When a freestanding (112) thin film (t = 0.2 nm) of Pt2Si [I4/mmm] (1 monolayer, 300 K, transport along [11-1]) is calculated with PBEsol on rescaled r2SCAN geometries (remark: not checked against measurements), the width-normalised ballistic conductance for a chemical potential shift of -0.2 eV is 2.55 G₀/nm, the width-normalised ballistic conductance for a chemical potential shift of -0.1 eV is 2.64 G₀/nm, the width-normalised ballistic conductance for a chemical potential shift of +0.1 eV is 2.96 G₀/nm and the width-normalised ballistic conductance for a chemical potential shift of +0.2 eV is 3.22 G₀/nm.
We ran RPBE on rescaled r2SCAN geometries on a freestanding (111) thin film (t = 1.19 nm) of Ag [Fm-3m] (5 atomic planes, ordered array of 6.9 H adatoms per nm² on the upper surface, at 300 K, current flow in the [10-1] direction) (remark: not checked against measurements) and found that its width-normalised ballistic conductance for a chemical potential shift of -0.2 eV is 8.94 G₀/nm, its width-normalised ballistic conductance for a chemical potential shift of -0.1 eV is 8.57 G₀/nm, its width-normalised ballistic conductance for a chemical potential shift of +0.1 eV is 8.68 G₀/nm and its width-normalised ballistic conductance for a chemical potential shift of +0.2 eV is 8.81 G₀/nm.
We ran PBEsol + non-self-consistent spin-orbit coupling on rescaled r2SCAN geometries on a freestanding (100) thin film (t = 1.12 nm) of PdSi [Pnma] (16 atomic planes, Si termination top and bottom, bulk-truncated d_12(Si–Pd) = 0.97 Å, 300 K, I ∥ [010]) (remark: not checked against measurements) and found that its width-normalised ballistic conductance for a chemical potential shift of -0.2 eV is 6.86 G₀/nm, its width-normalised ballistic conductance for a chemical potential shift of -0.1 eV is 6.49 G₀/nm, its width-normalised ballistic conductance for a chemical potential shift of +0.1 eV is 5.66 G₀/nm and its width-normalised ballistic conductance for a chemical potential shift of +0.2 eV is 5.26 G₀/nm.
We ran RPBE on rescaled r2SCAN geometries on a free-standing 0.45 nm thick (100) film of TaC [Fm-3m] (2 atomic layers, 300 K, current along [001]) (remark: not checked against measurements) and found that its width-normalised ballistic conductance for a chemical potential shift of -0.2 eV is 5.20 G₀/nm, its width-normalised ballistic conductance for a chemical potential shift of -0.1 eV is 5.27 G₀/nm, its width-normalised ballistic conductance for a chemical potential shift of +0.1 eV is 5.95 G₀/nm and its width-normalised ballistic conductance for a chemical potential shift of +0.2 eV is 5.98 G₀/nm.
We ran r2SCAN on a freestanding (001) thin film (t = 1.19 nm) of Mo2N [I41/amd] (18 atomic layers, T = 300 K, current along the more conductive in-plane <100> axis) (remark: not checked against measurements) and found that its width-normalised Sharvin conductance G_Sh/W is 9.89 G₀/nm, its Sharvin conductance per unit area is 0.644 ×10¹⁵ S/m², its per-area ballistic conductance ratio (G/A)/(G/A)_bulk is 0.699 and its σ/σ_bulk in the constant relaxation time approximation with τ = τ_bulk is 0.752.
We ran RPBE on rescaled r2SCAN geometries on a freestanding (001) thin film (t = 1.14 nm) of PTa [I41md] (8-atomic-layer asymmetric slab, ordered Cl adsorption on the Ta-terminated top side at 9 × 10¹⁴ atoms/cm², 300 K, conduction along the high-conductance in-plane <100> axis) (remark: not checked against measurements) and found that its width-normalised ballistic conductance for a chemical potential shift of -0.2 eV is 8.83 G₀/nm, its width-normalised ballistic conductance for a chemical potential shift of -0.1 eV is 7.72 G₀/nm, its width-normalised ballistic conductance for a chemical potential shift of +0.1 eV is 5.97 G₀/nm and its width-normalised ballistic conductance for a chemical potential shift of +0.2 eV is 4.19 G₀/nm.
When a freestanding (110) thin film (t = 0.47 nm) of HfSi2 [Cmcm] ([1-10] transport at 300 K, 8-atomic-layer slab with two Si-terminated surfaces, each cleaved 0.38 Å above the underlying Si layer) is calculated with r2SCAN (remark: not checked against measurements), the width-normalised ballistic conductance for a chemical potential shift of -0.2 eV is 2.23 G₀/nm, the width-normalised ballistic conductance for a chemical potential shift of -0.1 eV is 2.08 G₀/nm, the width-normalised ballistic conductance for a chemical potential shift of +0.1 eV is 2.09 G₀/nm and the width-normalised ballistic conductance for a chemical potential shift of +0.2 eV is 2.36 G₀/nm.
When a freestanding (110) thin film (t = 0.62 nm) of CoSi [P213] (N = 12 layers, Si-terminated both sides, cleaved 0.58 Å above the next mixed Co/Si layer, Cl coverage 3.7 atoms/nm² (ordered, top face only), T = 300 K, current ∥ [001]) is calculated with RPBE on rescaled r2SCAN geometries (remark: not checked against measurements; functionals differ widely on its moments), the width-normalised ballistic conductance for a chemical potential shift of -0.2 eV is 2.21 G₀/nm, the width-normalised ballistic conductance for a chemical potential shift of -0.1 eV is 2.63 G₀/nm, the width-normalised ballistic conductance for a chemical potential shift of +0.1 eV is 2.46 G₀/nm and the width-normalised ballistic conductance for a chemical potential shift of +0.2 eV is 2.26 G₀/nm.
We ran RPBE on rescaled r2SCAN geometries on a freestanding (100) thin film (t = 0.49 nm) of Al2Pt [Fm-3m] (3 atomic layers, Al-terminated on both sides, T = 300 K, transport along [001]) (remark: not checked against measurements) and found that its width-normalised ballistic conductance for a chemical potential shift of -0.2 eV is 4.89 G₀/nm, its width-normalised ballistic conductance for a chemical potential shift of -0.1 eV is 4.98 G₀/nm, its width-normalised ballistic conductance for a chemical potential shift of +0.1 eV is 4.77 G₀/nm and its width-normalised ballistic conductance for a chemical potential shift of +0.2 eV is 4.69 G₀/nm.